First-principles data

* monoclinic HfO2 (P21/c), F on O's site next to In on Hf's site: HSE06 pair binding energy (positive = bound) for (F_O-In_Hf)⁺ from F_O⁺ + In_Hf⁰ 0.30 eV, pair binding energy (positive = bound) for (F_O-In_Hf)⁰ from F_O⁺ + In_Hf⁻ 0.55 eV, pair binding energy (positive = bound) for (F_O-In_Hf)²⁻ from F_O⁻ + In_Hf⁻ 1.24 eV
* m-ZrO2, (F_i–Mg_Zr) defect complex: r2SCAN (remark: Mg_Zr–F_i(-1) can rearrange into a lower defect; Mg_Zr–F_i can rearrange into a lower defect; F_i can rearrange into a lower defect) pair binding energy (positive = bound) for (Mg_Zr-F_i)⁻ from Mg_Zr⁰ + F_i⁻ 1.44 eV